formula	symmetry	case	functional	remark	result	experimental value
monoclinic Nb2CuSe6	C2/m, No. 12	nanosheet, thickness of 2 layers	r²SCAN+D3(BJ)	-	cleavage energy 0.45 J/m2	-
orthorhombic Mo8WTa3(001) surface	Immm, No. 71	film 4.8 angstroms in thickness	DFT (PBEsol)	-	density of states within about 0.2 eV of the Fermi level 1.844 states/eV per atom	-
monoclinic In2Au5	C2/c, No. 15	-	DFT (PBEsol)	-	shortest distance between two atoms 2.851 Å	-
tetragonal TaYbBa2O6	I4/mmm, No. 139	V_Ba^{0}, supercell of 30 atoms	DFT (PBEsol)	doubtful: the cells may be in different spin or electronic states, so their differences needn't come from the stated change	net spin moment of the cell 5 μB	-
monoclinic BiIr2AsS2	P21, No. 4	-	MN15	doubtful: it includes the strain energy of another functional's geometry	energy of mixing from IrBiS and IrAsS in the P213 structure 68.32 meV/atom	-
hexagonal VRbBr3	P63/mmc, No. 194	-	TPSS	-	largest spin moment on one atom 2.594 μB	ordered moment = 1.5 μB (hexagonal, for V, extrapolated to 0 K)
tetragonal Sn2Si3	I-4m2, No. 119	Ge_Sn (site 2 of 3), substituted fraction x = 1/12	DFT-LDA	doubtful: it includes the strain energy of another functional's geometry	substitution energy -0.21 eV	-
trigonal Cu5NiRu2	P3m1, No. 156	-	HSE06 hybrid DFT	-	density of states within about 0.2 eV of the Fermi level 0.510 states/eV per atom	-
monoclinic Sn2GeSi	Cm, No. 8	Ge_Si^{0} (site 1 of 3), supercell of 24 atoms	DFT (PBEsol)	doubtful: the average over energy may be far from the value at the Fermi level itself, and can even change the other way	density of states within about 0.4 eV of the Fermi level 0.082 states/eV per atom	-
tetragonal Pd2ZrLa(110) surface	P4/mmm, No. 123	film 7.1 angstroms in thickness	DFT (PBEsol)	-	surface energy 1.14 J/m2	-
NiAs-type TiSe	-	Cr_Ti, substituted fraction x = 1/18	DFT (PBEsol)	-	substitution energy 2.27 eV	-
hexagonal GaMo2B(11-20) surface	P63/mmc, No. 194	film 4.6 angstroms in thickness	DFT (PBEsol)	doubtful: the cell isn't fully relaxed	work function 4.07 eV	-
Y8GeSe3S3	R-3m	-	DFT (PBEsol)	-	density of states within about 0.4 eV of the Fermi level 0.414 states/eV per atom	-
orthorhombic Lu2S2Te(010) surface	Immm, No. 71	film 10.4 angstroms in thickness	SG4	doubtful: it includes the strain energy of another functional's geometry	surface energy 0.42 J/m2	-
monoclinic Cu4Ag5	C2/m, No. 12	Pt_Ag (site 2 of 3), substituted fraction x = 1/20	r2SCAN meta-GGA	-	substitution energy -0.47 eV	-
orthorhombic YLaO3(100) surface	Pnma, No. 62	film 12.1 angstroms in thickness	DFT-LDA	doubtful: it includes the strain energy of another functional's geometry	surface energy 1.16 J/m2	-
rhombohedral Mg9Ca2Sr	R-3m, No. 166	Y_Ca, substituted fraction x = 1/8	DFT (PBEsol)	-	lattice constant a 6.198 Å; lattice constant c 29.54 Å; mean distance from the doped site to its 16 nearest neighbours 3.627 Å; change in volume per atom -0.615 %	-
monoclinic SnHfS2Se2	C2, No. 5	P_S (3-fold site), substituted fraction x = 1/8	r2SCAN meta-GGA	-	substitution energy 2.08 eV	-
tetragonal GaCa4P	P4/mmm, No. 123	Al_Ga, 12.5% Al-doped	r2SCAN meta-GGA	-	lattice constant a 5.050 Å; lattice constant c 7.040 Å; mean distance from the doped site to its 8 nearest neighbours 3.116 Å; change in volume per atom 0.502 %	-
Sn2InPdBa	-	film with its surfaces parallel to the (100) planes, ca. 10 Å thick, in the ordered crystal's own setting	DFT-LDA	-	work function 3.54 eV	-
orthorhombic TiCaO3(001) surface	-	film 8.0 angstroms in thickness	HSEsol	-	electron affinity 3.46 eV	-
CsCl-type TlLa(110) surface	-	film 8.3 angstroms in thickness	r²SCAN+SOC	-	work function 3.29 eV	-
Mg5CdGa2	Amm2	-	PET-OMat-S (machine-learned potential)	doubtful: the cell and its end members may not have kept one structure	energy of mixing from Mg3Ga and Cd3Ga in the Cmcm structure -17.16 meV/atom	-
orthorhombic CuLa2CsSe4	Cmcm, No. 63	La_i^{0}, 32-site supercell, all Δμ = 0 relative to the elemental phases	vdW-DF2	doubtful: it includes the strain energy of another functional's geometry	defect formation energy 2.54 eV	-